{"compound": "a-HfO₂ (6.7 OH/nm²)", "system": "reaction MoCl5 → MoCl4* + Cl*, surface cell area 1.19 nm², p = 10 Pa", "method": "transition-state theory on ωB97M-V//r2SCAN+rVV10", "remark": "r2SCAN+rVV10 missed its lab check on sticking probabilities; one patch of a glass that a learned potential made; other bonds change too", "log10 of the reverse rate constant in s⁻¹ (250 °C)": 0.7, "log10 of the reaction probability per collision (250 °C)": 0.0}
{"compound": "Mo (110), bare", "system": "reaction Mo(MeCp)(CO)2(NO) → O* + C8H7MoNO2* (Mo(MeCp)(CO)2(NO) = dicarbonyl(methylcyclopentadienyl)(nitrosyl)molybdenum) at a full inhibitor layer of bis(dimethylamino)dimethylsilane (bound by SiMe2(NMe2)2 → SiC6H17N2* + ½ H2; 2.0 per nm²), surface cell area 1.54 nm², p = 10 Pa", "method": "transition-state theory on optB88-vdW//r2SCAN+rVV10", "remark": "not checked against measurements; a spectator ligand has slipped on or left its metal; from a constrained structure, not a true saddle; the inhibitors move aside, over an unknown barrier; the top may be a constrained point on the way into the layer; with estimated vibrations", "log10 of the reverse rate constant in s⁻¹ (250 °C)": -10.4}
{"compound": "a-Al₂O₃ (7.2 OH/nm²)", "system": "reaction O-H* + SiMe2(nOct)(NMe2) → O-SiMe2(nOct)* + HNMe2 (SiMe2(nOct)(NMe2) = (dimethylamino)dimethyl(octyl)silane), surface cell area 2.22 nm², p = 10 Pa", "method": "transition-state theory on HSE06-D3(BJ)//r2SCAN+rVV10", "remark": "r2SCAN+rVV10 missed its lab check on sticking probabilities; a lower path may exist; one patch of a glass that a learned potential made; the slab has a lower form", "log10 of the reverse rate constant in s⁻¹ (250 °C)": -1.3, "log10 of the reaction probability per collision (250 °C)": -5.1}
{"compound": "W (110), bare", "system": "reaction MoF6 → MoF5* + F* at a full inhibitor layer of pyridine (bound by pyridine → C5H4N* + ½ H2; 4.7 per nm²), less one molecule per cell,, surface cell area 1.48 nm², p = 10 Pa", "method": "transition-state theory on rev-vdW-DF2//r2SCAN+rVV10", "remark": "not checked against measurements; from a constrained structure, not a true saddle; the inhibitors move aside, over an unknown barrier; the rate leaves out the wait in a deeper state, so may be far too fast; the top may be a constrained point on the way into the layer; with estimated vibrations", "log10 of the reverse rate constant in s⁻¹ (400 °C)": 3.7, "log10 of the reaction probability per collision (400 °C)": 0.0}
{"compound": "a-SiO₂ (4.1 OH/nm²)", "system": "reaction O-H* + HfCp(NMe2)3 → O-Hf(C5H5)(NMe2)2* + HNMe2 (HfCp(NMe2)3 = (cyclopentadienyl)tris(dimethylamido)hafnium) at a full inhibitor layer of bis(dimethylamino)dimethylsilane (bound by SiMe2(NMe2)2 + H* → SiC4H12N* + C2H7N; 2.1 per nm²), surface cell area 1.45 nm², p = 10 Pa", "method": "transition-state theory on ωB97M-V//r2SCAN+rVV10", "remark": "not checked against measurements; an unconfirmed saddle; includes a rearrangement of the surface; one patch of a glass that a learned potential made; the slab has a lower form; with estimated vibrations", "log10 of the reverse rate constant in s⁻¹ (250 °C)": 3.8}
{"compound": "Cu (111), bare", "system": "reaction HfCl4 → HfCl3* + Cl* at a full inhibitor layer of acetylacetone (enol) (bound by Hacac → C5H7O2* + ½ H2; 2.7 per nm²), less one molecule per cell,, surface cell area 1.48 nm², p = 10 Pa", "method": "transition-state theory on rev-vdW-DF2//r2SCAN+rVV10", "remark": "not checked against measurements; with estimated vibrations", "log10 of the reverse rate constant in s⁻¹ (250 °C)": 11.4}
{"compound": "Ru (0001), bare", "system": "reaction HfCp(NMe2)3 → C11H22HfN3* + H* (by C-H scission; HfCp(NMe2)3 = (cyclopentadienyl)tris(dimethylamido)hafnium) at a full inhibitor layer of methanesulfonic acid (bound by MeSO3H → CH3SO3* + ½ H2; 5.7 per nm²), less one molecule per cell,, surface cell area 1.57 nm², p = 10 Pa", "method": "transition-state theory on rev-vdW-DF2//r2SCAN+rVV10", "remark": "not checked against measurements; a product has no bond to the surface, and might desorb; the inhibitors move aside, over an unknown barrier; with estimated vibrations", "log10 of the reverse rate constant in s⁻¹ (250 °C)": -1.7}
{"compound": "bare TiN(100)", "system": "reaction MoOF4 → MoOF3* + F* at a full inhibitor layer of aniline (bound by aniline → C6H6N* + ½ H2; 4.5 per nm²), less one molecule per cell,, 1.78 nm² cell, gas at 10 Pa", "method": "transition-state theory on optB88-vdW//r2SCAN+rVV10", "remark": "not checked against measurements; from a constrained structure, not a true saddle; with estimated vibrations", "log10 of the reverse rate constant in s⁻¹ (400 °C)": 4.5, "log10 of the reaction probability per collision (400 °C)": 0.0}
{"compound": "amorphous Si₂N₂O surface terminated with 1.7 NH₂, 3.4 OH and 3.4 NH groups per nm²", "system": "reaction O-H* + BCl3 → O-BCl2* + HCl, surface cell area 1.18 nm², p = 10 Pa", "method": "transition-state theory on rev-vdW-DF2//r2SCAN+rVV10", "remark": "this method missed its lab check on sticking probabilities; a lower path may exist; a proton moves first, over the path's highest saddle; its edge-sharing tetrahedra may be unusually reactive; one patch of a glass that a learned potential made; the adsorbed by-product has given its proton to another atom; the slab has a lower form", "log10 of the reverse rate constant in s⁻¹ (250 °C)": 10.3}
{"compound": "a-Si₃N₄ surface bearing 4.3 NH₂ groups and 4.3 NH groups per nm²", "system": "reaction N-H* + TiBr4 → N-TiBr3* + HBr, surface cell area 1.16 nm², p = 10 Pa", "method": "transition-state theory on HSE06-D3(BJ)//r2SCAN+rVV10", "remark": "r2SCAN+rVV10 missed its lab check on sticking probabilities; its edge-sharing tetrahedra may be unusually reactive; one patch of a glass that a learned potential made; the adsorbed by-product has given its proton to another atom; the saddle may be that of another motion; the slab has a lower form", "log10 of the reverse rate constant in s⁻¹ (250 °C)": 6.7}